First-principles data

An In atom (bonded to 5 O; to 6 O without the defect; 2.49 Å from the defect) at an O vacancy holding two H (charge 0; as two H on metals; the missing O was bonded to 1 In, 1 Ga and 1 Zn; nearest metals Ga at 1.9 Å, Zn at 2.3 Å, In at 2.5 Å, Ga at 2.8 Å and Ga at 3.1 Å) in a-InGaZnO4 was studied in r2SCAN (remark: not checked against measurements; a learned potential made the glass; includes a lasting rearrangement of the glass; with the core hole its sign may differ), where its In 1s BE shift (initial state only) vs. mean In BE of the defect-free film equals 0.41 eV and its In 1s binding energy shift in the initial-state approximation, relative to the same atom without the defect equals 0.37 eV.